| crystal | symmetry | case | functional | remark | result | measured |
|---|---|---|---|---|---|---|
| TaIr2Cu | P4/mmm | on the lattice of TaCo2Cu | HSE06 | - | calculated VBM–CBM gap 0.00 eV | - |
| Hf2Au3Ag | No. 99 | - | PET-OMat-S (machine-learned potential) | - | volume 18.7 A^3/atom | - |
| PbGe3O8 | No. 10 | - | PBEsol+U | - | harmonic mean of the directional hole effective masses 3.298 m_e | - |
| HfZrW2Ge2 | No. 107 | at the lattice parameters of HfZrV2Ge2 | r2SCAN | - | density of states within about 0.2 eV of the Fermi energy 0.384 states/eV per atom | - |
| MoIrGe | No. 216 | - | HSE06 | - | calculated VBM–CBM gap 0.00 eV | - |
| BaSrB2Se5 | No. 1 | at the lattice parameters of BaSrB2S5 | RS-DDH | - | calculated VBM–CBM gap 2.92 eV | - |
| ordered Sc0.5Al0.5N | No. 141 | -1.5% (110) biaxial strain | HSE06 | - | out-of-plane strain ε_⊥ for the (110) orientation 0.773 % | - |
| NiAgIn4 | P4/mmm | - | PET-OMat-S (machine-learned potential) | - | compression modulus 53 GPa | - |
| SrNb2Si2C | No. 123 | - | HSE06 | - | density of states within about 0.2 eV of the Fermi energy 0.308 states/eV per atom; Hill-averaged shear modulus G_H 84.28 GPa; Hill-averaged Young's modulus 210.6 GPa; elastic tensor component C11 299.8 GPa; elastic tensor component C12 113.8 GPa; elastic tensor component C13 60.47 GPa | - |
| Rb2LiAlCl6 | No. 225 | - | mTASK | doubtful | harmonic mean of the directional hole effective masses 1.618 m_e | - |
| GePTe3 | No. 148 | +3% biaxial (0001) strain at constant perpendicular cell length | PET-OMAD-S+D3(BJ) (machine-learned potential) | without LO-TO splitting | ω_max(Γ) 275 cm^-1 | - |
| cubic perovskite SrSiO3 | - | pressure: 5 GPa | r2SCAN | - | frequency of the lowest Γ-point optical mode (negative values denote imaginary frequencies) 265.4 cm^-1; average high-frequency dielectric constant 3.655; long-wavelength refractive index n_∞ averaged over polarisation directions 1.912; extraordinary minus ordinary refractive index 0.000 | SrSiO3 (monoclinic) at ambient pressure: refractive index = 1.637 (at 589 nm, larger of two listed indices) |
| Ga4NP2Sb | No. 156 | - | PBEsol | - | density of states within about 0.2 eV of the Fermi energy 0.141 states/eV per atom | - |
| Fe3Ni3Sb2As | No. 174 | - | PBEsol | not the ground state | density of states within about 0.4 eV of the Fermi energy 0.867 states/eV per atom; spin polarization P close to the Fermi level -46.12 %; Hill-averaged shear modulus G_H 29.44 GPa; Hill-averaged Young's modulus 81.42 GPa; Γ-point frequency of the computational cell's topmost phonon branch 306.3 cm^-1; max. atomic spin moment m_s 2.288 Bohr magnetons | - |
| full-Heusler NbFe2Al | - | +1% (110) biaxial strain | PBEsol | - | frequency of the lowest Γ-point optical mode (negative values denote imaginary frequencies) 226.7 cm^-1 | - |
| Li2CaGeSe2S2 | No. 42 | - | r2SCAN | - | heat of formation -1.31 eV per atom | - |